Pt4Ni5 (I4/mmm), (100)-oriented surface, slab thickness = 7.8 Å / hybrid DFT (HSE06) (remark: doubtful: it includes the strain energy of another functional's geometry) / surface energy 1.70 J/m2
Mg2Ir2Al (Immm), (100)-oriented surface, slab thickness = 7.8 Å / DFT (r2SCAN) / surface energy 1.91 J/m2